First-principles data

Formula	Space group	Functional	Result
potassium tetrafluoroferrate(III)	P21/c, monoclinic	r2SCAN+rVV10	net magnetic moment μ 0.00 μB/atom
lutetium iodide	R-3, rhombohedral	a fit to the RPA's screening (on r2SCAN's bands)	inverse screening length 1.17 Å⁻¹
HfNi4P2	P42/mnm, tetragonal	PBEsol+DMFT at 600 K with a fixed double counting	share of the density of states projected onto magnetic ions at the poorer gap edge in dynamical mean-field theory (0 if there is no gap or a wide band sets it) 0.0 %
purpurite (manganese(III) phosphate)	-	r2SCAN+U+rVV10	net magnetic moment μ 0.00 μB/atom